LaMnAl6 (P4/mmm) / DFT-r2SCAN / C13: 58.99 GPa / C33: 121.3 GPa / C44: 41.96 GPa / maximum local spin moment: 3.055 μB / orbital moment of the most magnetic element: 0.006 μB / Hill-averaged Poisson ratio: 0.269
AlPtCoTa (F-43m, No. 216) / WC / net spin moment: 0.31 Bohr magnetons per atom